Simulation summary

Compound & Case & Theory & Remark & ΔE$_{mix}$ vs. isostructural 2D GaS and 2D GaTe [meV/atom] \\
\hline
Ga$_{2}$TeS & freestanding sheet & DFT-PBE & - & 31.78 \\
Ga$_{3}$Te$_{2}$S & freestanding sheet & PET-OMat-S (machine-learned potential) & doubtful: the cell and its end members may not have kept one structure & 10.89 \\